First-principles data

| formula | space group | system | theory | e²qQ/h of ²⁷Al [MHz] | spin density integrated over the atom's Voronoi cell [electrons] |
|---|---|---|---|---|---|
| alpha-alumina | R-3c | complex formed by a C-for-O substitution and a Ga-for-Al substitution (CO–GaAl), charge 0, spin 1, about C1 symmetry, nucleus: Al with 5 O at 1.82 to 2.05 Å and 1 C at 2.13 Å, 2.13 Å from the atom with the most spin | DD-PBE0 on HSE06 geometries | 3.40 | 0.067 |